Calculated properties

RPBE at r2SCAN's lattice run on monoclinic ZrO2 (P21/c), N_{O}-Ga_{Zr} associate, net charge +2, oxygen site of coordination number 3, defect symmetry C1 finished: mean N–O distance (defect N to 2 O neighbours) = 1.442 Å
LAK on r2SCAN geometries run on a-In–Ga–Zn–O with cation ratio In:Ga:Zn = 3:1:2, O atom (bonded to 1 In and 2 Zn at 1.89 to 2.06 Å), quenched, defect-free, sample ID 1 (remark: such values missed their lab check; a learned potential made the glass) finished: electric quadrupole coupling constant C_Q of the O-17 nucleus = 4.24 MHz
PBEsol on HSE06 geometries run on monoclinic HfO2 (P21/c), Au_{i} defect, charge +2, spin 1/2, about Ci symmetry, nucleus: Hf with 7 O at 2.02 to 2.32 Å, 3.32 Å from the atom with the most spin, mean of 2 alike (remark: this charge is never the stable one) finished: site spin magnetisation (Voronoi-cell integration) = 0.002 electrons
r2SCAN run on an O vacancy holding one H in amorphous In-Ga oxide (In:Ga = 1:5), charge -1, with H bonded to Ga at 1.58 Å, Ga at 1.74 Å, and 2.38 Å from the nearest O (remark: a learned potential made the glass; this method's wavenumbers just missed their lab check) finished: ω_max of H (harmonic) = 1975 cm⁻¹, Q_B(H) = -0.43 e